{"compound": "carbon-bridged OSG (SiCOH) with bridging CH2:O = 1:3 (model Si32C16O48H32)", "system": "reaction Si-C + HF → Si-F + H-C of one molecule with one Si-C bond, attack on Si bonded to 2 O and 2 C, cleaving one typical 1.86 Å bond to C that carries 2 H and 2 Si, at 107°, 110° and 115° to that bond", "method": "r²SCAN+rVV10", "remark": "the glass is a bond-switching model", "zero-point correction to the energy of the molecule beside the bond before it reacts (relative to the free gas and the empty glass) [eV]": 0.08, "zero-point correction to the transition-state energy (relative to the free gas and the empty glass) [eV]": -0.02, "zero-point correction to the reaction energy (from the free gas and the empty glass) [eV]": 0.13}